{"formula": "CdSiAsP", "sg": "I2_12_12_1", "xc": "DFT-r2SCAN", "volumetric mass density [g/cc]": 4.55, "energy relative to competing phases [meV atom⁻¹]": 6, "cohesive energy E_c [eV atom⁻¹]": 3.24}
{"formula": "SnVO4", "sg": "Cmmm", "xc": "r²SCAN+U", "volumetric mass density [g/cc]": 5.91, "energy relative to competing phases [meV atom⁻¹]": 27}
{"formula": "NbRu2Be", "sg": "Fm-3m", "xc": "DFT-r2SCAN", "volumetric mass density [g/cc]": 9.34, "energy relative to competing phases [meV atom⁻¹]": 69, "cohesive energy E_c [eV atom⁻¹]": 6.05, "density of states at the Fermi level [per eV per atom]": 0.69}
{"formula": "TiRu3Si2", "sg": "P4/mmm", "xc": "DFT-r2SCAN", "volumetric mass density [g/cc]": 8.65, "energy relative to competing phases [meV atom⁻¹]": 130, "cohesive energy E_c [eV atom⁻¹]": 6.22, "density of states at the Fermi level [per eV per atom]": 0.17}
{"formula": "Zn2BeO3", "sg": "Imm2", "xc": "r²SCAN+rVV10", "volumetric mass density [g/cc]": 5.29, "energy relative to competing phases [meV atom⁻¹]": 60, "cohesive energy E_c [eV atom⁻¹]": 4.69}
{"formula": "δ-AuSn", "experimental value": "density 11.6 g/cm³ (NiAs type)", "xc": "DFT-r2SCAN", "volumetric mass density [g/cc]": 11.39, "energy relative to competing phases [meV atom⁻¹]": -33, "cohesive energy E_c [eV atom⁻¹]": 3.47, "density of states at the Fermi level [per eV per atom]": 0.32}
{"formula": "KLaSi(CN2)4", "sg": "P2_12_12", "xc": "DFT-r2SCAN", "volumetric mass density [g/cc]": 2.44, "energy relative to competing phases [meV atom⁻¹]": 27, "cohesive energy E_c [eV atom⁻¹]": 5.83}
{"formula": "BaAu2Ga2", "sg": "Pnma", "xc": "DFT-r2SCAN", "volumetric mass density [g/cc]": 9.67, "energy relative to competing phases [meV atom⁻¹]": 14, "cohesive energy E_c [eV atom⁻¹]": 3.52, "density of states at the Fermi level [per eV per atom]": 0.57}
{"formula": "TiSn2O4", "sg": "P4_2/mbc", "xc": "DFT-r2SCAN", "volumetric mass density [g/cc]": 5.38, "energy relative to competing phases [meV atom⁻¹]": 23, "cohesive energy E_c [eV atom⁻¹]": 5.43}
{"formula": "Ti2VO4", "sg": "C2/m", "xc": "r²SCAN+U", "volumetric mass density [g/cc]": 4.47, "energy relative to competing phases [meV atom⁻¹]": 37}
{"formula": "CaCoPt2Si2", "sg": "Cmmm", "xc": "DFT-r2SCAN", "volumetric mass density [g/cc]": 9.71, "energy relative to competing phases [meV atom⁻¹]": 53, "cohesive energy E_c [eV atom⁻¹]": 5.41, "density of states at the Fermi level [per eV per atom]": 0.35}
{"formula": "SrGaAlSe4", "sg": "P4/nbm", "xc": "r²SCAN+rVV10", "volumetric mass density [g/cc]": 4.48, "energy relative to competing phases [meV atom⁻¹]": 8, "cohesive energy E_c [eV atom⁻¹]": 4.13}
{"formula": "Zr4GeTe5", "sg": "C2/m", "xc": "r²SCAN+rVV10", "volumetric mass density [g/cc]": 6.49, "energy relative to competing phases [meV atom⁻¹]": 68, "cohesive energy E_c [eV atom⁻¹]": 5.04, "density of states at the Fermi level [per eV per atom]": 0.48}
{"formula": "PaVB4", "sg": "Pbam", "xc": "DFT-r2SCAN", "volumetric mass density [g/cc]": 8.76, "energy relative to competing phases [meV atom⁻¹]": -35, "cohesive energy E_c [eV atom⁻¹]": 6.72, "density of states at the Fermi level [per eV per atom]": 0.30}
{"formula": "rubidium pentafluoroaluminate", "sg": "P4/mmm", "xc": "DFT-r2SCAN", "volumetric mass density [g/cc]": 3.37, "energy relative to competing phases [meV atom⁻¹]": -7, "cohesive energy E_c [eV atom⁻¹]": 4.70}
{"formula": "TbPt2Cu3", "sg": "P6/mmm", "xc": "DFT-r2SCAN", "volumetric mass density [g/cc]": 12.84, "energy relative to competing phases [meV atom⁻¹]": 20, "density of states at the Fermi level [per eV per atom]": 0.24}
{"formula": "Hf2AsTe2", "sg": "R-3m", "xc": "r²SCAN+D4", "volumetric mass density [g/cc]": 8.73, "energy relative to competing phases [meV atom⁻¹]": -5, "density of states at the Fermi level [per eV per atom]": 0.28}
{"formula": "SrIr2O6", "sg": "Pnma", "xc": "DFT-r2SCAN", "volumetric mass density [g/cc]": 8.44, "energy relative to competing phases [meV atom⁻¹]": 29, "cohesive energy E_c [eV atom⁻¹]": 5.06, "density of states at the Fermi level [per eV per atom]": 0.53}
{"formula": "Ag3ZnAl2", "sg": "Pmmn", "xc": "r²SCAN+rVV10", "volumetric mass density [g/cc]": 7.72, "energy relative to competing phases [meV atom⁻¹]": 8, "cohesive energy E_c [eV atom⁻¹]": 3.15, "density of states at the Fermi level [per eV per atom]": 0.27}
{"formula": "La4Ag", "sg": "I4/m", "xc": "DFT-r2SCAN", "volumetric mass density [g/cc]": 6.52, "energy relative to competing phases [meV atom⁻¹]": 5, "cohesive energy E_c [eV atom⁻¹]": 3.82, "density of states at the Fermi level [per eV per atom]": 1.24}
{"formula": "Bi4As2Se3", "sg": "P-3m1", "xc": "r²SCAN+rVV10", "volumetric mass density [g/cc]": 8.06, "energy relative to competing phases [meV atom⁻¹]": 30, "cohesive energy E_c [eV atom⁻¹]": 2.95}
{"formula": "Zr3AgN", "sg": "Pm-3m", "xc": "DFT-r2SCAN", "volumetric mass density [g/cc]": 7.37, "energy relative to competing phases [meV atom⁻¹]": 55, "cohesive energy E_c [eV atom⁻¹]": 5.78, "density of states at the Fermi level [per eV per atom]": 0.51}
{"formula": "Sc4CoAs", "sg": "P4/mcc", "xc": "DFT-r2SCAN", "volumetric mass density [g/cc]": 4.32, "energy relative to competing phases [meV atom⁻¹]": 105, "cohesive energy E_c [eV atom⁻¹]": 4.50, "density of states at the Fermi level [per eV per atom]": 0.63}
{"formula": "Ag5Au4Zn2", "sg": "P2/m", "xc": "DFT-r2SCAN", "volumetric mass density [g/cc]": 12.85, "energy relative to competing phases [meV atom⁻¹]": 30, "cohesive energy E_c [eV atom⁻¹]": 2.91, "density of states at the Fermi level [per eV per atom]": 0.26}